At the PBE0 level, Al3B2As5 in Imm2, orthorhombic ((100) in-plane biaxial strain of -3%) shows a calculated E_gap of 1.92 eV.
According to GW (G0W0@HSE06), Cu2MgGeSe4 in I-42m, tetragonal (under uniaxial strain of +1.5% in the [001] direction) has a calculated E_gap of 1.25 eV.
According to HSE06, AuBaO2 in P63/mmc, hexagonal (shear strain of +3.38% between the [0001] and [11-20] directions) (remark: doubtful: the cell isn't fully relaxed) has a calculated E_gap of 0.00 eV.
According to GW (G0W0@r2SCAN), CdAg2GeTe2Se2 in C2, monoclinic ((100) in-plane biaxial strain of +0.75%) has a calculated E_gap of 0.59 eV.